{"formula": "Hf3O3N2", "sg": "Cmcm", "xc": "DFT-HSE06", "clamped-ion dielectric permittivity ε(∞)": 4.67, "refractive index n": 2.16, "birefringence Δn": 0.183, "below-bandgap Fresnel reflectance": 0.135, "electronic polarizability αe [Å³ per formula unit]": 14.7}
{"formula": "NaGa(NH2)4", "sg": "P21/c", "xc": "DFT-HSE06", "clamped-ion dielectric permittivity ε(∞)": 2.46, "refractive index n": 1.57, "birefringence Δn": 0.028, "below-bandgap Fresnel reflectance": 0.049, "electronic polarizability αe [Å³ per formula unit]": 10.5}
{"formula": "Cd2Zn2Te3Se", "sg": "C2", "xc": "r²SCAN and r²SCAN+rVV10", "clamped-ion dielectric permittivity ε(∞)": 7.46, "ionic part of the relative permittivity": 3.00, "refractive index n": 2.73, "birefringence Δn": 0.028, "below-bandgap Fresnel reflectance": 0.215, "electronic polarizability αe [Å³ per formula unit]": 38.6}
{"formula": "La2MgSiO6", "sg": "R-3", "xc": "DFT-HSE06", "clamped-ion dielectric permittivity ε(∞)": 4.14, "refractive index n": 2.03, "birefringence Δn": 0.014, "below-bandgap Fresnel reflectance": 0.116, "electronic polarizability αe [Å³ per formula unit]": 13.5}
{"formula": "BaAl2Si3O4N4", "sg": "Cmc21", "xc": "DFT-r2SCAN", "remark": "has imaginary modes", "clamped-ion dielectric permittivity ε(∞)": 3.22, "refractive index n": 1.79, "birefringence Δn": 0.065, "below-bandgap Fresnel reflectance": 0.081, "electronic polarizability αe [Å³ per formula unit]": 18.7, "max. polar LO freq. [cm-1]": 1081}
{"formula": "Li2CeN2", "sg": "P-3m1", "xc": "DFT-r2SCAN", "clamped-ion dielectric permittivity ε(∞)": 7.80, "ionic part of the relative permittivity": 20.3, "refractive index n": 2.79, "birefringence Δn": 0.536, "below-bandgap Fresnel reflectance": 0.224, "electronic polarizability αe [Å³ per formula unit]": 9.97}
{"formula": "Ca3GeSe4", "sg": "Pmm2", "xc": "r²SCAN and r²SCAN+rVV10", "clamped-ion dielectric permittivity ε(∞)": 7.78, "ionic part of the relative permittivity": 26.8, "refractive index n": 2.79, "birefringence Δn": 0.426, "below-bandgap Fresnel reflectance": 0.223, "electronic polarizability αe [Å³ per formula unit]": 33.4}
{"formula": "Ba3V2S8", "sg": "R-3m", "xc": "DFT-HSE06", "clamped-ion dielectric permittivity ε(∞)": 5.98, "refractive index n": 2.44, "birefringence Δn": 0.126, "below-bandgap Fresnel reflectance": 0.176, "electronic polarizability αe [Å³ per formula unit]": 49.9}
{"formula": "Na5Fe3F14", "sg": "P21/c", "xc": "r²SCAN+U and HSE06", "remark": "has imaginary modes", "clamped-ion dielectric permittivity ε(∞)": 2.12, "refractive index n": 1.45, "birefringence Δn": 0.010, "below-bandgap Fresnel reflectance": 0.034, "electronic polarizability αe [Å³ per formula unit]": 18.0, "max. polar LO freq. [cm-1]": 629}
{"formula": "SrBiO3", "sg": "C2/c", "xc": "DFT-HSE06", "clamped-ion dielectric permittivity ε(∞)": 5.85, "refractive index n": 2.42, "birefringence Δn": 0.090, "below-bandgap Fresnel reflectance": 0.172, "electronic polarizability αe [Å³ per formula unit]": 11.5}
{"formula": "LiGaCl4", "sg": "P21/c", "xc": "DFT-r2SCAN", "clamped-ion dielectric permittivity ε(∞)": 2.66, "ionic part of the relative permittivity": 3.13, "refractive index n": 1.63, "birefringence Δn": 0.054, "below-bandgap Fresnel reflectance": 0.057, "electronic polarizability αe [Å³ per formula unit]": 12.6}
{"formula": "Mg(IO3)2", "sg": "P21", "xc": "DFT-r2SCAN", "clamped-ion dielectric permittivity ε(∞)": 3.45, "ionic part of the relative permittivity": 3.31, "refractive index n": 1.86, "birefringence Δn": 0.108, "below-bandgap Fresnel reflectance": 0.090, "electronic polarizability αe [Å³ per formula unit]": 14.4}